Calculated properties

## WSiC2 [P63mc, hexagonal]
DFT-PBE results
a-axis length: 3.107 Å
lattice parameter c: 11.28 Å
ρ_calc: 8.308 g cm⁻³
mean nearest-neighbour (NN) spacing: 1.943 Å
closest atom–atom distance: 1.882 Å

## Sn2GeSi5 [Cm, monoclinic], As substituting for Si (site 8 of 10), 1 in 30
DFT-PBEsol results
a-axis length: 7.061 Å
length of lattice vector b: 4.077 Å
lattice parameter c: 26.60 Å
avg. dopant–NN distance (4 neighbors): 2.574 Å
volumetric strain based on volume per atom: 0.593 %

## SrCuP [P63/mmc], Mn substituting for Cu, 1 in 8
DFT-PBEsol results
a-axis length: 4.059 Å
lattice parameter c: 8.548 Å
avg. dopant–NN distance (3 neighbors): 2.361 Å
volumetric strain based on volume per atom: 0.922 %

## Sn2GeSi9 [P31m, trigonal]
DFT-r2SCAN results
a-axis length: 6.883 Å
lattice parameter c: 6.582 Å

## Ti2Pt2AlP [R3m, rhombohedral], Co substituting for Pt (next to 1 Al, 3 P and 4 Ti), 1 in 8
DFT-PBE results
a-axis length: 4.152 Å
lattice parameter c: 20.54 Å
avg. dopant–NN distance (8 neighbors): 2.441 Å
volumetric strain based on volume per atom: -2.221 %

## Ge2Sc2Te5 [P-3m1, trigonal]
rev-vdW-DF2 results
a-axis length: 4.169 Å
lattice parameter c: 17.06 Å

## SrAl4 [I4/mmm, tetragonal], Zn substituting for Al (4-fold site), 1 in 20
DFT-PBEsol results
a-axis length: 4.391 Å
lattice parameter c: 11.21 Å
avg. dopant–NN distance (4 neighbors): 2.609 Å
volumetric strain based on volume per atom: -0.802 %

## WMoSe2Te2, 2D slab
DFT-r2SCAN results
a-axis length: 3.438 Å
length of lattice vector b: 5.956 Å
mean nearest-neighbour (NN) spacing: 2.601 Å
geometric thickness (center to center of the outermost atoms): 3.459 Å
average distance from Se to its 3 nearest neighbors: 2.552 Å